{"formula": "Mo₃K₂O₁₀", "sg": "C2/c, monoclinic", "xc": "r²SCAN0", "calculated VBM–CBM gap [eV]": 6.08}